Computed values

DFT-r2SCAN run on amorphous InGaZnO4 with a low mass density of 4.75 g cm⁻³, O atom (bonded to 2 In and 1 Ga; to 2 In and 1 Zn without the defect; 2.35 Å from the defect) at an O vacancy holding one H (charge +1; as H on metal; the missing O was bonded to 2 In and 1 Ga; nearest metals Ga at 1.9 Å, In at 2.4 Å, In at 2.9 Å, Zn at 3.3 Å and Zn at 4.0 Å) (remark: not checked against measurements; a learned potential made the glass; without the cell's charged background, about 0.2 eV higher per unit of positive charge; with the core hole its sign may differ) finished: O 1s XPS binding energy shift (initial-state approximation) referenced to the mean of all O sites in the defect-free film = 0.24 eV, initial-state O 1s core-level shift (CLS) from the same atom's binding energy in the pristine structure = 0.21 eV
r²SCAN+rVV10 run on Pt(111) surface with a 1/4 ML (2×2) oxygen overlayer in fcc hollow sites, surface Pt atom (bonded to O and 9 Pt; 1.1 Å below the surface's top heavy atom; one of 12 alike) finished: bond length d(Pt-O) = 2.01 angstrom, min. Pt-Pt bond distance = 2.67 angstrom, largest bonded Pt–Pt distance = 2.88 angstrom
RPBE run on solute oxygen at the asymmetric (8 -9 1 5)/(4 -3 -1 -15) interface between two hcp ruthenium grains misoriented by 86°, lowest arrangement found, 7.72 solute atoms per nm² (remark: not checked against measurements; the solute changed the boundary's structure; a lower structure may exist) finished: segregation energy from its most stable site in bulk Ru, mean per solute atom (negative if bound) = -2.59 eV
rev-vdW-DF2 run on AlH3(N(CH3)3) adsorbed on Al-terminated θ-CuAl2(001) finished: ΔZPE_ads = 0.05 eV, net QTAIM charge on the adsorbate = -0.74 e, Δφ on adsorption at 1.46 nm² per adsorbate = -1.08 eV, wavenumber of the stiffest harmonic adsorbate mode = 3044 cm⁻¹
DFT-r2SCAN run on non-crystalline In–Ga–Zn oxide with [In]:[Ga]:[Zn] = 1:1:4, O atom (bonded to 3 Zn; 3.20 Å from the defect) at an O vacancy holding one H (charge +1; as H on metal; the missing O was bonded to 1 In and 3 Zn; nearest metals Zn at 1.7 Å, Zn at 1.9 Å, In at 2.2 Å, Zn at 2.5 Å and Ga at 3.6 Å) (remark: such values missed their lab check; a learned potential made the glass) finished: oxygen-17 quadrupolar coupling C_Q = 4.35 MHz, EFG asymmetry parameter η = 0.28
transition-state theory on rev-vdW-DF2//r²SCAN+rVV10 (no better than guessing on published processes) run on bare Cu(111) versus amorphous SiO2 with 4.1 OH per nm², initial uptake of HfI4 after the inhibitor acetic acid (100 Pa; a layer with a one-molecule gap in each cell wherever it stays), precursor at 10 Pa (remark: this method missed its lab check on sticking probabilities; first steps on ideal surfaces, not a film's selectivity; one patch of a glass that a learned potential made; the reference surface relaxed to a lower form; the slab has a lower form; this approach missed its lab check on selectivity; uptake on Cu(111) is rough; uptake on SiO2 may be too high) finished: log10 of the uptake rate ratio of Cu(111) to SiO2 at 150 °C = -8.2
r²SCAN+rVV10 run on β-Si3N4(0001) (6.0 NH2/nm², 6.0 NH/nm²), Si atom (in ClHSi; bonded to H and Cl, and to 2 N of the surface) of the adsorbed product of the step N-H* + N-SiHCl2* → (N)2SiHCl* + HCl (earlier: SiHCl3 binds at N-H and loses Cl as HCl), coverage 0.67 per nm² (remark: the product may have lower forms) finished: bond length d(Si-H) = 1.46 angstrom, bond length d(Si-Cl) = 2.11 angstrom, distance from Si to the nearest surface N atom = 1.72 angstrom, largest Si(adsorbate)–N(surface) bond distance = 1.74 angstrom, height z (z = 0 at the top heavy atom of the adsorbate-free surface) = 0.0 angstrom
CCSD(T)//PBE0-D3(BJ) run on gas-phase reaction Mo((CH3)3CN)2Cl2 → Mo((CH3)3CN)(NH)Cl2 + CH3C(CH2)CH3 (remark: the same calculation in ωB97M-V missed its lab check on main-group barriers) finished: one-step enthalpy of activation, 298 K = 246.2 kJ/mol
HSE06 on r²SCAN geometries run on extra Zn atom in amorphous SiOₓ with x = 1.75, Fermi level at mid-gap (remark: not checked against measurements; the glass is a bond-switching model; no lower charge was tried) finished: most stable charge state = 0.00 e
DD-r²SCAN + one-dimensional multiphonon theory with HSE06 coupling run on α-quartz SiO2 (space group P3221), Cr on Si's site, net spin 1 μB at charge +1 and 2 μB at charge 0 (remark: from an extrapolated curve; depends on where the coupling is taken; such values missed their lab check badly, and real capture can be far faster) finished: direct non-radiative multiphonon capture cross-section for holes at 300 K, defect initially in charge state 0 = 1.5e-17 cm²
DFT-r2SCAN run on Cu2O (space group Pn-3m), vacancy of O next to a vacancy of O, charge 0 (remark: such values missed their lab check) finished: O 1s core-electron binding energy shift ΔCEBE referenced to defect-free bulk (initial-state model, mean of 6 atoms at a distance of 3.3 Å from the defect centre) = -0.14 eV, O 1s core-electron binding energy shift ΔCEBE referenced to defect-free bulk (initial-state model, mean of 2 atoms at a distance of 5.3 Å from the defect centre) = -0.20 eV
DFT (LDA) run on monoclinic (P21/c) Hf0.5Zr0.5O2 with Ni on 6.25% of the cation sites and compensating vacancies on 3.12% of the O sites, stress-free, one quasi-random Hf15Zr15Ni2O62 cell (remark: the gap is narrow, which makes responses unsure) finished: mean static k value at fixed strain = 17.9, minimum principal value of the static relative permittivity tensor at fixed strain = 15.1, intermediate principal value of the clamped static dielectric tensor = 18.6, highest principal component of the static clamped-strain permittivity = 20.0
RPBE ΔSCF on r²SCAN+rVV10 geometries run on clean Rh(111), Cl atom (in CH3AlCl; bonded to Al, and to Rh of the surface) of reacted AlMe2Cl (split into CH3AlCl (on Rh) and CH3 (on Rh)), coverage 1.01 per nm² (remark: its lab check passed, but had no case like this; other products may be lower) finished: BE(Cl 2p3/2) relative to the Fermi edge with single-line experimental calibration = 198.54 eV
optB88-vdW//rev-vdW-DF2 run on the reaction CH3CHCH* → CH3CCH* + H* on N-terminated ε-TaN(10-11) (remark: the same calculation in rev-vdW-DF2 missed its lab check) finished: activation energy from the adsorbed reactant = 0.38 eV
B2GP-PLYP-D3(BJ)//ωB97X-D3(BJ) run on gaseous P(vinyl), name: vinylphosphorus (remark: not checked against measurements) finished: IP_vert = 9.53 eV, ionization energy (adiabatic, cation rearranged) = 8.65 eV, adiabatic electron affinity (AEA) for forming the rearranged anion = 0.76 eV, vertical detachment energy (VDE) of the structurally rearranged anion = 1.08 eV
RPBE//rev-vdW-DF2 run on CH3C* → CH2C* + H* on the Si-terminated (10-11) surface of hexagonal MoSi2 finished: activation energy from the adsorbed reactant = 0.54 eV
HSE06 (partly with r²SCAN force constants) + T-matrix and Boltzmann transport run on zinc-blende GeSi, Mg_{Ge}, ordered model, charge -2, no free-carrier scattering, 1e20 defects/cm³ (remark: the same calculation in r2SCAN missed its lab check on dopants that give free carriers; the change in the bonds probably reaches beyond the atoms calculated; the real, disordered material conducts heat much less well) finished: lattice thermal conductivity (LTC) at T = 200 K = 75.2 W/mK, lattice thermal conductivity (LTC) at T = 400 K = 44.5 W/mK, lattice thermal conductivity (LTC) at T = 600 K = 33.5 W/mK
r²SCAN-D4/SMD//B3LYP-D4 with no outer waters run on [Cd(H2O)7]²⁺(aq) + Cl⁻(aq) ⇌ [CdCl(H2O)5]⁺(aq) + 2 H2O (remark: the same calculation in ωB97M-V/SMD missed its lab check; the method's mean absolute error on like measurements is 8.8 log units) finished: base-10 logarithm of the binding constant K at 25 °C = 11.1
ωB97M-V//ωB97X-D3(BJ) run on H atom loss from gas-phase BH3(CO)⁻ to give BH2(CO)⁻ (remark: not checked against measurements) finished: reaction energy for dissociation at 0 K = 2.29 eV
PBEsol ΔSCF on r²SCAN+rVV10 geometries run on amorphous HfO2 with 6.7 OH per nm², Cl atom (bonded to Hf of the surface; accepting an H bond from O) of reacted SOCl2 (split into ClO2S (with O from the slab, on Hf) and Cl (on Hf)), coverage 0.84 per nm² (remark: its lab check passed, but had no case like this; one small patch, and a learned potential made the glass; other products may be lower) finished: Cl 2p3/2 binding energy (referenced to the vacuum level of the adsorbate-free surface, calibrated to one measured line) = 202.03 eV
r²SCAN+rVV10 run on pyridine adsorbed on bare monoclinic ZrO2(-111), coverage 0.75 per nm², intact finished: binding energy to the surface (negative if bound) = -1.41 eV
r²SCAN on HSE06 geometries run on diamond cubic Si (space group Fd-3m, no. 227), O_{i}–H_{i} center, charge 0, spin 1/2, about Cs symmetry, nucleus: O with 2 Si at 1.62 to 1.65 Å, part of the defect, 2.99 Å from the atom with the most spin (remark: this charge is never the stable one; probably depends on the cell's size) finished: ¹⁷O quadrupole coupling constant = -4.40 MHz, net unpaired spin inside the atomic Voronoi polyhedron = 0.013 electrons
LAK on r²SCAN+rVV10 geometries run on 2H-WS2 (P63/mmc) with a substitutional Nb_W density of 3.7×10²⁰ cm⁻³ (2% of the W sublattice), bulk layered crystal, periodic array of neutral dopants, at the undoped r2SCAN+rVV10 lattice, no spin-orbit coupling (remark: not checked against measurements) finished: free holes per dopant = 1
optB88-vdW//rev-vdW-DF2 run on Pt(CH3)(CO)2* → Pt(CO)2* + CH3* on Si-terminated PtSi(011) (b < a < c) (remark: the same calculation in rev-vdW-DF2 missed its lab check) finished: activation energy from the adsorbed reactant = 0.16 eV